Calculated properties

compound & symmetry & functional & result \\
\hline
12L-perovskite Ba4CeIr3O12 & - & r²SCAN & Ir–O nearest-neighbor distance 1.97 Å; Ce–O nearest-neighbor distance 2.21 Å; Ba–O nearest-neighbor distance 2.78 Å \\
BaSn3I8 & R-3m & r²SCAN+rVV10 & Sn–I nearest-neighbor distance 3.19 Å; Ba–I nearest-neighbor distance 3.39 Å \\
Ag6Au2Al & C2/m & r²SCAN & Au–Al nearest-neighbor distance 2.60 Å; shortest Ag–Ag distance 2.76 Å; Ag–Al nearest-neighbor distance 2.78 Å \\
Sr3Ca5Mn5Ti3O24 & P1 & r²SCAN+U & Mn–O nearest-neighbor distance 1.86 Å; Ti–O nearest-neighbor distance 1.91 Å; Ca–O nearest-neighbor distance 2.37 Å; Sr–O nearest-neighbor distance 2.46 Å \\
LaNiGa3 & I4mm & r²SCAN & Ni–Ga nearest-neighbor distance 2.36 Å; La–Ga nearest-neighbor distance 3.16 Å \\
Ag2CdIn2 & C2/m & r²SCAN & Ag–In nearest-neighbor distance 2.79 Å; Ag–Cd nearest-neighbor distance 2.86 Å \\
Ti2Pd3Cu & P4mm & r²SCAN & Ti–Pd nearest-neighbor distance 2.61 Å; Pd–Cu nearest-neighbor distance 2.62 Å \\
Mg30MnCrO32 & P4/mmm & r²SCAN+U & Mg–O nearest-neighbor distance 1.99 Å; Cr–O nearest-neighbor distance 2.10 Å; Mn–O nearest-neighbor distance 2.16 Å \\
YRh2PdGa4 & R-3m & r²SCAN & Rh–Ga nearest-neighbor distance 2.54 Å; Pd–Ga nearest-neighbor distance 2.60 Å; Y–Ga nearest-neighbor distance 2.97 Å \\
Ta6NbW5 & Immm & r²SCAN & Ta–W nearest-neighbor distance 2.79 Å; Ta–Nb nearest-neighbor distance 2.82 Å \\
CsKCu2I4 & I222 & r²SCAN+rVV10 & Cu–I nearest-neighbor distance 2.43 Å; K–I nearest-neighbor distance 3.46 Å; Cs–I nearest-neighbor distance 3.74 Å \\
La3RuAl & P-1 & r²SCAN & La–Ru nearest-neighbor distance 2.53 Å; shortest Al–Al distance 2.66 Å \\
Fe4NiIrSi2 & P-4m2 & r²SCAN & shortest Fe–Fe distance 2.44 Å; Fe–Ni nearest-neighbor distance 2.44 Å; Fe–Si nearest-neighbor distance 2.45 Å; Ir–Si nearest-neighbor distance 2.51 Å \\
LiBa2AuSb2 & P-6m2 & r²SCAN+rVV10 & Au–Sb nearest-neighbor distance 2.78 Å; Li–Sb nearest-neighbor distance 2.78 Å; Ba–Au nearest-neighbor distance 3.61 Å \\
Ti2Nb5Rh & Pbam & r²SCAN & Ti–Rh nearest-neighbor distance 2.69 Å; shortest Nb–Nb distance 2.77 Å \\
Sr2CuFeO6 & Fm-3m & r²SCAN+U & Fe–O nearest-neighbor distance 1.91 Å; Cu–O nearest-neighbor distance 1.93 Å; Sr–O nearest-neighbor distance 2.71 Å \\
Na2TlGdI6 & C2 & r²SCAN+rVV10 & Gd–I nearest-neighbor distance 3.05 Å; Na–I nearest-neighbor distance 3.15 Å; Tl–I nearest-neighbor distance 3.40 Å \\
Mg2InN & Cmcm & r²SCAN & Mg–N nearest-neighbor distance 2.09 Å; shortest In–In distance 2.87 Å \\
La2Cu2O5 & P-1 & r²SCAN+U & Cu–O nearest-neighbor distance 1.88 Å; La–O nearest-neighbor distance 2.37 Å \\
KTcF8 & P4/nmm & r²SCAN & Tc–F nearest-neighbor distance 1.89 Å; K–F nearest-neighbor distance 2.86 Å \\
NaGaGeTe3 & Cmcm & r²SCAN+rVV10 & Ga–Te nearest-neighbor distance 2.58 Å; Ge–Te nearest-neighbor distance 3.00 Å; Na–Te nearest-neighbor distance 3.36 Å \\
Ca3Ir2Si4 & C2/m & r²SCAN & Ir–Si nearest-neighbor distance 2.35 Å; Ca–Si nearest-neighbor distance 3.00 Å \\
CsK2V3F12 & P-1 & r²SCAN+U & V–F nearest-neighbor distance 1.86 Å; K–F nearest-neighbor distance 2.51 Å; Cs–F nearest-neighbor distance 2.80 Å \\
MgZrGa & I4/mmm & r²SCAN & Zr–Ga nearest-neighbor distance 2.75 Å; shortest Mg–Mg distance 2.82 Å \\
VCr3Mn4 & Pmmm & r²SCAN & V–Mn nearest-neighbor distance 2.60 Å; Cr–Mn nearest-neighbor distance 2.61 Å \\
K3TlCu2F9 & C2 & r²SCAN+U & Cu–F nearest-neighbor distance 1.89 Å; Tl–F nearest-neighbor distance 2.26 Å; K–F nearest-neighbor distance 2.68 Å \\
Tl2AgMnBr6 & R-3 & r²SCAN+U+rVV10 & Mn–Br nearest-neighbor distance 2.59 Å; Ag–Br nearest-neighbor distance 2.73 Å; Tl–Br nearest-neighbor distance 3.33 Å \\
AsTe & I4/mmm & r²SCAN+rVV10 & shortest As–As distance 2.46 Å; As–Te nearest-neighbor distance 2.97 Å \\
CaGa2Te4 & I422 & r²SCAN+rVV10 & Ga–Te nearest-neighbor distance 2.63 Å; Ca–Te nearest-neighbor distance 3.40 Å \\
CsRb3K4I8 & R-3m & r²SCAN+rVV10 & K–I nearest-neighbor distance 3.47 Å; Rb–I nearest-neighbor distance 3.66 Å; Cs–I nearest-neighbor distance 3.73 Å \\
Sr3Ag3Zn8 & Immm & r²SCAN & shortest Zn–Zn distance 2.65 Å; Ag–Zn nearest-neighbor distance 2.67 Å; Sr–Zn nearest-neighbor distance 3.16 Å \\
BaNdFe2O5 & P4/mmm & r²SCAN+U & Fe–O nearest-neighbor distance 2.01 Å; Nd–O nearest-neighbor distance 2.49 Å; Ba–O nearest-neighbor distance 2.81 Å \\